LAK with a full core hole on r2SCAN geometries run on amorphous Ga-Zn-O with Ga:Zn = 2:1, O atom (neighbours Ga at 1.81 Å (which has 4 O), Ga at 1.87 Å (4 O), Ga at 1.92 Å (5 O)), defect-free, quenched sample 7, 1 eV broadening, energy scale calibrated to ZnO's measured peak (remark: not checked against measurements; a learned potential made the glass) finished: O K-edge absorption cross section at the 1st of 4 peaks = 1.04 Mb, absolute height of the 2nd of 4 peaks in the oxygen K-edge absorption spectrum = 0.82 Mb, O K-edge XANES peak cross-section (peak 3 of 4) = 0.59 Mb, σ_abs at the 4th of 4 O K-edge maxima = 0.62 Mb
r2SCAN with half a core hole run on melt-quenched amorphous InGaZnO4 (quench rate 270 K/ps), O atom (of a hydroxyl; neighbours Zn at 2.04 Å (which has 5 O), In at 2.22 Å (6 O); H at 0.972 Å; 0.97 Å from the defect) at interstitial H (charge +1; as a hydroxyl; nearest metals Zn at 2.5 Å, Ga at 2.6 Å, In at 2.6 Å, Zn at 2.9 Å and In at 3.1 Å), 1 eV broadening, energy scale calibrated to ZnO's measured peak (remark: not checked against measurements; a learned potential made the glass) finished: O K-edge absorption cross section at the 1st of 3 peaks = 1.09 Mb, absolute height of the 2nd of 3 peaks in the oxygen K-edge absorption spectrum = 1.10 Mb, O K-edge XANES peak cross-section (peak 3 of 3) = 0.47 Mb